Calculated properties

Task: estimate the r²SCAN result for interstitial H in amorphous In-Zn oxide (In:Zn = 1:3) (153-atom sample no. 2, Fermi level at the conduction band minimum, against ½H2) (remark: a learned potential made the glass; not checked against measurements).
Answer: formation energy E^f[X^q] of the lowest-energy site, q = +1 -1.58 eV and lowest formation energy over sites at charge -1, considering only hydride configurations at -1 1.19 eV

Task: estimate the r²SCAN result for In2O3 (Ia-3) with H on 2.08% of the O sites (9.5×10²⁰ cm⁻³) (periodic array of neutral dopants, at the undoped r2SCAN lattice, no spin-orbit coupling) (remark: not checked against measurements).
Answer: rigid-band EF − E_CBM of the pure host at equal electron concentration 1.207 eV and rigid-band density of states at the Fermi level of the undoped host at the same electron concentration 1.6e+21 per eV per cm³